Simulation summary

Task: estimate the r²SCAN result for Al5P2Sb3 (No. 44).
Answer: hole mass (harmonic mean over directions) 0.321 m_e

Q: What does r²SCAN give for a (001) slab of TiMnSb (No. 129) (18.1 Å thin film)?
A: The surface energy is 0.62 J/m2.

Task: estimate the r2SCAN+SOC result for the (001) surface of SrLaCo (Cmcm) (5.9 Å film).
Answer: density of states within about 0.2 eV of the Fermi level 1.212 states/eV per atom

Q: What does r²SCAN give for a (11-20) slab of potassium hexafluoroiridate(V) (No. 166) (3.8 Å thin film)?
A: The largest spin moment on one atom is 1.065 μB.

Task: estimate the WC result for BaLa2O2 (I4/mmm) (remark: doubtful: it relaxed to a cell whose proportions differ from the given one's by over 8%).
Answer: volume 31.1 Å³/atom

Task: estimate the HSE result for strontium metatantalate (No. 162).
Answer: calculated band gap 6.04 eV
As measured, SrTa2O6 (orthorhombic, Pnma) has a band gap of 4.4 eV.

Q: What does TPSSh give for a Ca substitutional on Sr in BaSrAg2Te2F2 (No. 99) (1 in every 4 substituted)?
A: The calculated widest gap near the Fermi level is 2.062 eV and the calculated gap between filled and empty levels is 2.062 eV.

Q: What does SCAN+rVV10 give for a (101) slab of CsSrBi (No. 129) (9.6 Å thin film) (remark: doubtful: it includes the strain energy of another functional's geometry)?
A: The surface energy is 0.36 J/m2.

Task: estimate the MACE-MPA-0 (machine-learned potential) result for a neutral vacant Ti site (site 2 of 2) in Ti2Fe2Rh2GaAl (No. 115) (32-atom host supercell, chemical potentials taken from the elemental phases).
Answer: defect formation energy 3.51 eV

Task: estimate the GGA-PBEsol result for a (110) slab of TiSnS2Se2 (No. 44) (10.2 Å thin film).
Answer: electron affinity 5.36 eV

Q: What does GGA-PBEsol give for a Tl substitutional on Al (site 3 of 5) in La2GaAl7 (No. 115) (7.14% Tl doping)?
A: The density of states within about 0.4 eV of the Fermi level is 0.495 states/eV per atom.

Task: estimate the HSE result for a free-standing 2D crystal of Ga2SeS.
Answer: lattice constant a 3.697 Å, lattice constant b 6.396 Å and height between the outermost atoms 4.840 Å

Q: What does GGA-PBEsol give for the (010) surface of Ti4Ir3 (P-1) (11.5 Å film)?
A: The density of states within about 0.2 eV of the Fermi level is 0.835 states/eV per atom.

Task: estimate the GGA-PBEsol result for Ga substituting for B in RuB2 (Pmmn) (12.5% Ga).
Answer: density of states within about 0.4 eV of the Fermi level 0.270 states/eV per atom

Task: estimate the GGA-PBEsol result for SnGeSe2 (No. 8).
Answer: lattice constant a 7.023 Å, lattice constant b 4.056 Å and lattice constant c 27.03 Å

Q: What does GGA-PBEsol give for a neutral Zr-on-Fe antisite in HfZrMnFe (F-43m) (32-atom cell)?
A: The mean outward shift of the defect site's first shell of neighbours is 0.114 Å and the largest shift of a host atom is 0.119 Å.